DFT results

Formula	Functional	Remark	Nearest-neighbour Zr–Zr distance [Å]
(30-34)[1-210] STGB in hcp Zr	r2SCAN meta-GGA	r2SCAN puts another bulk phase lower; may depend on the cell's size	2.83